First-principles data

crystal, symmetry, functional, V/N [A^3/atom]
orthorhombic GaZnY2, #38, HSE, 23.8